Calculated properties

| compound | symmetry | system | method | remark | result |
|---|---|---|---|---|---|
| K2PdCl4 | P4/mmm | +3.6% biaxial strain in the (100) plane, other dimensions held | PBEsol | doubtful | direction-averaged hole mass mh (harmonic mean) 5.857 m_e |
| monoclinic ordered Hf0.25Ti0.75O2 | C2/m, no. 12 | +1.6% uniaxial strain along [001], other dimensions held | GFN1-xTB (tight binding) | - | direction-averaged hole mass mh (harmonic mean) 0.827 m_e; E(ε) − E(0) 1.445 meV atom⁻¹; tension-positive uniaxial stress 2.985 GPa |
| Pb3SnTi2O9 | P4mm | - | r2SCAN | doubtful: it relaxed to a cell whose proportions differ from the given one's by over 8% | direction-averaged hole mass mh (harmonic mean) 0.629 m_e |
| orthorhombic rubidium vanadium chromium oxide RbVCrO6 | Imma, no. 74 | - | vdW-DF-C09 | doubtful | direction-averaged hole mass mh (harmonic mean) 0.875 m_e |